Calculated properties

The (11-20) face of trigonal CoAu2CuSn4 (space group P3m1) (film 10.3 angstroms in thickness) was studied in PET-OMat-S (machine-learned potential), where its surface energy per unit area equals 0.7 J m-2. A (010) thin film of Zr3Pt3ZnAl2 (~12 Å thick ({10-10} of the parent hexagonal lattice), outermost Pt replaced by Cu) was studied in HISS+SOC, where its work function Φ equals 3.7 eV.